DFT results

BiCu5Pd6 in Cmmm, #65 / r²SCAN / density of states at the Fermi energy 0.31 per eV per atom
CaPPt3 in P4/nmm, #129 / r²SCAN / 400–700 nm absorption cross section per volume of a sphere in water in the small-particle limit 15 μm²/μm³ / 700–1350 nm absorption cross section per volume of a sphere in water in the small-particle limit 4.4 μm²/μm³
Ta8Ru in I4/mmm / r²SCAN (remark: metallic, and in good metals electrons carry most of the heat) / bulk modulus divided by modulus of rigidity 3.37 / longitudinal speed of sound 4.29 km/s / S-wave velocity VS 1.98 km/s / mean sound speed 2.23 km/s / Debye temperature 256 K / κph,min 0.68 W m-1 K-1
Bi4O7Pd in C2/m, #12 / r2SCAN shifted to the HSE06 gap / long-wavelength index of refraction 2.61 / high-frequency dielectric constant ε∞ 6.82 / index of refraction n for 589 nm light 2.80 / long-wavelength Δn 0.247 / birefringence Δn at 589 nm 0.384 / photon energy hν at the 1 per micron onset of direct absorption 2.56 eV
C24H22CuN4O10S2 in P-1, #2 / r2SCAN+rVV10 / E_f -0.34 eV per atom
K2AuAs in Cmcm / r²SCAN / r2SCAN-calculated gap in the absence of spin-orbit effects 1.24 eV
Co2La6Sn in Immm, #71 / r²SCAN / magnetic moment per atom 0.00 Bohr magnetons per atom
AlNiPd4 in Cmmm, #65 / r2SCAN+SOC / Ni orbital magnetic moment (spin quantization axis along b) 0.058 μB / orbital moment μL of Ni for spins parallel to the a axis 0.066 μB
MgNb3O8 in Cm / r²SCAN / single-crystal elastic constant C44 37.8 GPa / single-crystal elastic constant C55 40.8 GPa / single-crystal elastic constant C66 41.8 GPa / single-crystal elastic constant C15 -4.7 GPa / single-crystal elastic constant C25 -4.4 GPa / single-crystal elastic constant C35 5.1 GPa
Ca4AuZn3 in Pmm2 / r²SCAN / 400–700 nm absorption cross section per volume of a sphere in water in the small-particle limit 43 μm²/μm³ / 700–1350 nm absorption cross section per volume of a sphere in water in the small-particle limit 4.4 μm²/μm³
AcFeO3 in Pm-3m, #221 / HSE06 / maximum absolute local magnetic moment on Fe (atomic-sphere integration) 3.95 μB
CdCs2Sb2Sr in Pmc2_1, #26 / HSE06 / calculated smallest valence-to-conduction band separation at the same k-point 0.93 eV / calculated band gap including spin-orbit coupling 0.77 eV / calculated lowest direct bandgap including spin-orbit interaction 0.77 eV